Computed values

rhombohedral K4LaCe3S8 (R-3m, no. 166) by r2SCAN+rVV10 shifted to the HSE06 gap => E_onset (direct absorption, α = 1/μm) 3.02 eV, calculated excess of the optical onset over the energy gap 0.03 eV, E_onset (direct absorption, α = 10/μm) 5.41 eV, direct optical absorption coefficient α at λ = 589 nm 0.00 per μm, η_max of an ideal 0.5 μm thick solar cell (direct transitions only) 3.8 %
tetragonal Ca2Ir (I4/mcm, no. 140) by DFT-r2SCAN => reflectance at 450 nm 40 %, reflectance at 550 nm 40 %, reflectance at 633 nm 44 %, reflectance at 650 nm 44 %
hexagonal Hf2Ni3Al (P63/mmc, no. 194) by DFT-r2SCAN => hyperbolic window width 0.00 eV, mean ε2 over 800–2500 nm (interband only, no Drude term) 51
tetragonal MgZr4Rh5 (P4/mmm, no. 123) by DFT-r2SCAN => lightness (L*) 71, CIELAB a* 5, CIE b* 5, chroma C* 7
AuNb2S4 (P3m1) by r2SCAN+rVV10 => formation energy -0.98 eV/atom
monoclinic Ba6BiSb2I3 (C2/m, no. 12) by r2SCAN+rVV10 => 5p orbital population per Ba atom (occupied states) 6.0, occupied Ba 5p band centre relative to the VBM -13.41 eV, 6s orbital population per Bi atom (occupied states) 1.8, occupied Bi 6s band centre relative to the VBM -8.98 eV, 6p orbital population per Bi atom (occupied states) 5.0, occupied Bi 6p band centre relative to the VBM -0.44 eV
C7H6N2O3 (P21/c) by r2SCAN+rVV10 => a-axis hole effective mass 2.0 m₀, hole effective mass along the b axis 13 m₀, hole effective mass perpendicular to the ab plane 16 m₀
hexagonal U2ScB6C3 (P6/mmm, no. 191) by DFT-r2SCAN => ε2^inter(3 eV) 12, ε2^inter(5 eV) 7.9